| formula | symmetry | system | functional | result |
|---|---|---|---|---|
| rhombohedral intermetallic YNiCuZn | R3m, no. 160 | uniaxial strain ε = -1% along [11$\bar{2}$0] | r2SCAN | density of states within about 0.2 eV of the Fermi level 0.542 states/eV per atom; mean Fermi velocity 5.452 10⁵ m/s; energy relative to the unstrained cell 0.615 meV/atom; uniaxial stress, positive in tension -1.227 GPa |
| tetragonal intermetallic LaAgGa$_{2}$Al | I$\bar{4}$m2, no. 119 | - | r2SCAN | density of states within about 0.2 eV of the Fermi level 0.245 states/eV per atom |